Computed values

Q: What does GFN1-xTB (tight binding) give for C2Ge5Si6Sn (space group R3m, rhombohedral) (3 GPa)?
A: The density of states within about 0.4 eV of the Fermi level is 0.113 states/eV per atom.

Q: What does HISS give for defect pyrochlore O3PbSn (2 GPa)?
A: The density of states within about 0.4 eV of the Fermi level is 0.299 states/eV per atom.

Q: What does PBEsol give for SSeZr2 (space group Aem2, orthorhombic)?
A: The density of states within about 0.4 eV of the Fermi level is 0.606 states/eV per atom and the energy relative to the Imma order is -9.330 meV/atom.

Task: estimate the r²SCAN result for IrCo5Ni (space group Cmmm).
Answer: density of states within about 0.4 eV of the Fermi level 0.914 states/eV per atom, spin polarisation near the Fermi level -49.02 % and largest spin moment on one atom 2.014 μB

Q: What does MN15-L give for Al8Ni3Rh3Ru2 (space group P4mm, tetragonal)?
A: The density of states within about 0.4 eV of the Fermi level is 0.285 states/eV per atom.

Task: estimate the r²SCAN result for AgBa4O8Zr (space group Cmmm, orthorhombic).
Answer: density of states within about 0.4 eV of the Fermi level 0.154 states/eV per atom

Q: What does WC give for Au2Ba (space group Imma, orthorhombic) (lattice parameters set to BaHg2 values)?
A: The density of states within about 0.4 eV of the Fermi level is 0.340 states/eV per atom.

Q: What does rev-vdW-DF2 give for Ba5Zn6 (space group P-6m2, hexagonal)?
A: The density of states within about 0.4 eV of the Fermi level is 0.836 states/eV per atom.

Task: estimate the HISS result for AsB3Ga5N7 (space group P3m1, trigonal).
Answer: density of states within about 0.4 eV of the Fermi level 0.049 states/eV per atom

Q: What does rev-vdW-DF2 give for C5W3Zr3 (space group Cm, monoclinic) (-2% isotropic strain within the (001) plane)?
A: The density of states within about 0.4 eV of the Fermi level is 0.364 states/eV per atom, the energy relative to the unstrained cell is 14.54 meV/atom and the mean in-plane stress, positive in tension is -9.503 GPa.

Task: estimate the PBEsol result for Cu8ScSi8U3 (space group I4mm, tetragonal) (+3% isotropic strain within the (001) plane).
Answer: density of states within about 0.4 eV of the Fermi level 1.111 states/eV per atom, spin polarisation near the Fermi level 64.50 %, largest spin moment on one atom 1.869 μB, energy relative to the unstrained cell 10.61 meV/atom and mean in-plane stress, positive in tension 3.898 GPa

Q: What does AM05 give for CHf2Mn2Si2 (space group I4/mmm, tetragonal) (moments aligned ferromagnetically)?
A: The density of states within about 0.4 eV of the Fermi level is 0.713 states/eV per atom, the spin polarisation near the Fermi level is -13.67 % and the largest spin moment on one atom is 0.660 μB.